Calculated properties

With r2SCAN+rVV10, we obtain for MnFeO₃ (space group Pnma, no. 62) a largest site-resolved magnetic moment of 3.43 Bohr magnetons, a magnetization of 0.00 T and an energy of the lowest non-ferromagnetic order relative to the ferromagnetic state of -307 meV per magnetic atom.
Calculations on MgGa₂Te₄ (space group I4̄, no. 82) with r2SCAN+rVV10 yield a volume of 31.9 Å³ per atom.
Calculations on Cs₂NiSe₂ (space group P1̄, no. 2) with r2SCAN+rVV10 yield a theoretical smallest direct gap of 0.54 eV.
With r2SCAN meta-GGA, we obtain for V₃SnN (space group R3̄c, no. 167) an E_form of -0.61 eV atom⁻¹.
With r2SCAN meta-GGA, we obtain for SrYNiCoO₅ (space group P4mm, no. 99) a density of 5.75 g/cm³, an E_coh of 5.62 eV atom⁻¹ and a D(E_F) of 0.21 per eV per atom.
With r2SCAN meta-GGA, we obtain for U₃Si₂C₂ (space group I4/mmm, no. 139) a volume of 16.9 Å³ per atom.
Calculations on Ti₂Be₃Ga (space group R3̄m, no. 166) with r2SCAN meta-GGA yield a density of 4.41 g/cm³, a decomposition energy (negative if stable) of -3 meV/atom, an E_coh of 4.28 eV atom⁻¹ and a D(E_F) of 0.17 per eV per atom.
Calculations on SrP₃ (space group C2/m, no. 12) with HSE06 hybrid DFT yield an E_form of -0.73 eV atom⁻¹.